Simulation summary

compound	symmetry	case	theory	remark	result
addition channel of the gas-phase MoO2I2 + H2 reaction leading to Mo(OH)2I2	-	-	transition-state theory with Eckart tunneling on r2SCAN-D4//ωB97X-D3(BJ)	not checked against measurements; needs a change of spin, so may be far slower; may be far slower at low pressure; a path in another spin may be far faster	base-10 logarithm of the bimolecular rate constant in cm³ molecule⁻¹ s⁻¹ for the singlet path at 100 °C in the high-pressure limit -38.6; base-10 logarithm of the bimolecular rate constant in cm³ molecule⁻¹ s⁻¹ for the singlet path at 200 °C in the high-pressure limit -34.0; base-10 logarithm of the bimolecular rate constant in cm³ molecule⁻¹ s⁻¹ for the singlet path at 300 °C in the high-pressure limit -30.5; base-10 logarithm of the bimolecular rate constant in cm³ molecule⁻¹ s⁻¹ for the singlet path at 400 °C in the high-pressure limit -27.9
beta-Ga2O3	C2/m	vacancy of O next to a vacancy of O, on the O site with 3 Ga neighbours at a mean 1.91 Å and the O site with 3 Ga neighbours at a mean 1.87 Å, net spin 1 μB at charge +1 and 0 μB at charge 0, in a metastable form at charge 0	r²SCAN	one charge is never the lowest (negative U); such energies were too low in their lab check	E_abs for electron photoemission to the conduction band from q = 0 (vertical) 1.73 eV
solid In(iPr-amd)3	-	molecular crystal, space group R3, 1 formula unit per primitive cell, an ordered model of a disordered crystal	rev-vdW-DF2	this method missed its lab check on differences between like compounds; probably too high, as the crystal has no thermal expansion or disorder	entropy change on sublimation at 298 K and 1 bar 258 J/(mol K)
methylated amorphous SiO2 with 2.8 Si-CH3/nm² and 1.4 OH/nm² (model of SiOCH)	-	reaction PH2(tBu) → C4H10P* + H* (by P-H scission, with the H going to the surface's O, opening one of the surface's Si-O bonds; PH2(tBu) = (tert-butyl)phosphine), cell footprint 1.45 nm²	ωB97M-V//r2SCAN+rVV10	not checked against measurements; one patch of a glass that a learned potential made; the slab may have a lower form	adsorbed-product state energy with respect to the isolated reactants 1.57 eV
RuAl (ruthenium aluminide)	Pm-3m, no. 221	Ta substituting for Al (Ta(Al))	RPBE + defect scattering theory	not checked against measurements	specific residual resistivity (dilute limit) 3.83 μΩ cm per at.%
non-crystalline InGaZnO4	-	Ga atom (bonded to 5 O; to 6 O without the defect; 2.54 Å from the defect) at an O vacancy (charge 0; the missing O was bonded to 1 In, 2 Ga and 1 Zn; nearest metals In at 1.6 Å, Zn at 2.0 Å, Ga at 2.3 Å, Ga at 2.5 Å and Ga at 2.8 Å)	HSE06 on r2SCAN geometries	such values missed their lab check; a learned potential made the glass	nuclear quadrupole coupling constant C_Q of ⁷¹Ga -18.0 MHz
near-interfacial (V_O + NH) defect in a-SiO2/a-InGaZnO4 heterostructure model 2	-	depth in a-InGaZnO4 = 2.3 Å, relative to interface 1	HSE06	one site in one model; the passivant doesn't stay bonded at the defect	net magnetic moment (spin only) in charge state +2 0.00 μB
clean (010)-oriented NiSi surface (Pnma convention, b shorter than a and c)	-	surface Ni atom (bonded to 5 Si, and to 2 C of the adsorbate; 0.2 Å above the adsorbate-free surface's top heavy atom) beside reacted MgCp2 (split into C5H5Mg (on Ni) and C5H5 (on Ni and Si)), adsorption density 0.89 nm⁻²	r2SCAN ΔSCF on r2SCAN+rVV10 geometries	its lab check passed, but had no case like this; the thin slab distorts; the surface is metastable, as it has a lower form; other products may be lower	Ni 2p3/2 binding energy shift relative to the substrate peak -0.92 eV; Ni 2p3/2 BE shift from the substrate line (initial-state part only) -0.65 eV; final-state (screening) contribution to the Ni 2p3/2 binding energy shift from the substrate line -0.27 eV
anatase titanium dioxide	I41/amd, no. 141	N-N pair (N(O)–N(O)), charge +2, atom: O with 3 Ti at 1.87 to 1.96 Å, 2.8 Å from the defect	HSE06 ΔSCF on r2SCAN geometries	such values missed their lab check	change in oxygen 1s binding energy from its perfect-crystal value 0.58 eV
isolated B⁰–Xe⁰ atom pair	-	lowest-energy electronic state found	scalar-relativistic r2SCAN	-	highest occupied molecular orbital (HOMO) energy at r = 0.15 Å -2.37 eV; highest occupied molecular orbital (HOMO) energy at r = 0.2 Å -1.38 eV; highest occupied molecular orbital (HOMO) energy at r = 0.25 Å -2.08 eV; highest occupied molecular orbital (HOMO) energy at r = 0.3 Å -1.69 eV; highest occupied molecular orbital (HOMO) energy at r = 0.35 Å -2.67 eV; highest occupied molecular orbital (HOMO) energy at r = 0.4 Å -2.90 eV
Ru(EtCp)2 adsorbed on 4H-SiC(0001), with one H on each top Si atom	-	associative (non-dissociative) adsorption at 1.02 nm⁻²	r2SCAN+rVV10	-	Bader charge on the adsorbate (net, positive for electron loss) -0.02 e; adsorption-induced vacuum level shift -0.09 eV
SrTiO3 perovskite	-	(110) film clamped to the lattice of SrIrO3, space group Cc, pseudocubic axes a ≤ b, single domain at 0 K and fixed strain	GGA-PBEsol	the same calculation in r2SCAN+rVV10 missed its lab check; a very soft mode makes the permittivity uncertain normal to the film; the cell is polar, so this may be a frozen ferroelectric's response; omits the quantum motion that keeps real SrTiO3 non-polar	average static permittivity ⟨εs⟩ 229; total (electronic + ionic) out-of-plane dielectric constant 229; static dielectric constant ε0 in the a direction 292; total (electronic + ionic) dielectric constant along b 293; static dielectric constant along c 103
one Co atom on free-standing monolayer 1H-NbS2 with two S vacancies, one in each face and as close as they can be	-	-	r2SCAN+rVV10 on rev-vdW-DF2 geometries	this method missed its lab check; noisy, as this method makes the sheet falsely magnetic	depth of the deepest binding site below the free-atom energy (positive if bound) 4.39 eV; transition-state energy relative to the isolated atom, for passage through the sheet -2.89 eV; energy relative to an adatom on the pristine sheet at its deepest site -0.44 eV; energy at the through-sheet saddle point with respect to an adatom on the defect-free sheet 1.07 eV
Si2N2O (disilicon dinitride oxide)	Cmc21, no. 36	Si vacancy (V(Si)), charge +1, spin 1/2, about C1 symmetry, nucleus: N with 2 N at 1.29 to 1.31 Å, part of the defect, 2.8 Å from the atom with the most spin	r2SCAN on HSE06 geometries	the state is in doubt	¹⁴N quadrupole coupling constant e²qQ/h -6.44 MHz; net spin within the atom's Voronoi cell 0.002 electrons
L12 NbRu3	Pm-3m, no. 221	-	GGA-PBEsol	not checked against measurements	square of the Drude plasma energy, (ħω_p)² 64.9 eV²
the reaction SiCl2I2* → SiCl2I* + I* on Si-terminated C49-TiSi2(021) (axes a < c < b)	-	-	r2SCAN+rVV10//rev-vdW-DF2	the same calculation in rev-vdW-DF2 missed its lab check	forward activation barrier from the adsorbed reactant 0.07 eV; saddle-point energy with respect to the gaseous reactant -0.43 eV
the reaction CCO* → C2* + O* on W(110)	-	-	harmonic transition-state theory on optB88-vdW//rev-vdW-DF2	the same calculation in rev-vdW-DF2 missed its lab check on barriers	log10 of the forward rate coefficient in s⁻¹ at 200 °C 6.7; log10 of the forward rate coefficient in s⁻¹ at 300 °C 7.8; log10 of the forward rate coefficient in s⁻¹ at 400 °C 8.5; base-10 logarithm of the per-site reverse rate constant in s⁻¹ at 300 °C and unit coverages -12.1
a-InZnO (In:Zn = 1:1)	-	Zn atom (bonded to 5 O at 1.94 to 2.48 Å), pristine, quenched model 4	HSE06 on r2SCAN geometries	such values missed their lab check; a learned potential made the glass	⁶⁷Zn quadrupole coupling C_Q (eQV_zz/h) 15.8 MHz
the reaction Al(CH3CH(CH2)CH3)3* + ScI3* → Al(CH3CH(CH2)CH3)3I* + ScI2* on Al/Sc-terminated Al3Sc(111)	-	-	optB88-vdW//rev-vdW-DF2	this method puts whole depositions too far uphill; an adsorbate has partly split	ΔE of reaction with adsorbates at infinite separation 1.01 eV
Cl substitutional at the Se site of freestanding single-layer GaSe	-	-	HSE06	a lower bound, as the guest's own compounds aren't counted; not checked against measurements	neutral defect formation energy (Ga-rich, Cl from Cl2 gas) -0.30 eV; neutral defect formation energy (Se-rich, Cl from Cl2 gas) 1.12 eV
InP (indium phosphide)	F-43m, no. 216	Te_P at the (110) APB, after in-plane rigid-body translation from the ideal configuration, in the +1 charge state	HSE06 on r2SCAN geometries	not checked against measurements; the reference site may not be converged	segregation energy at the site closest to the fault plane (negative = bound) 0.345 eV; minimum segregation energy among sites near the fault, negative if attractive 0.028 eV
surface-bound NO on silicon-terminated TaSi2(10-12)	-	-	detailed balance with unit sticking on rev-vdW-DF2	this method missed its lab check on binding energies; the surface itself rearranges	common logarithm of the desorption rate coefficient k_des in s⁻¹ at 200 °C -13.7; common logarithm of the desorption rate coefficient k_des in s⁻¹ at 300 °C -8.3; common logarithm of the desorption rate coefficient k_des in s⁻¹ at 400 °C -4.6
wurtzite GaN	P63mc	interstitial Ir, net spin 1 μB at charge +2 and 0 μB at charge +1	r²SCAN	one charge is never the lowest (negative U); this method missed its lab check	(+1/+2) thermodynamic transition level above the valence band edge 0.49 eV; (+1/+2) thermodynamic transition level below the conduction band edge 1.87 eV
the reaction Ta(N(CH3)2)3(NH)* → Ta(HN(CH3)2)(N(CH3)2)2N* on N-terminated ε-TaN(10-11)	-	-	rev-vdW-DF2	this method puts whole depositions too far uphill	ΔE of reaction with adsorbates at infinite separation 0.38 eV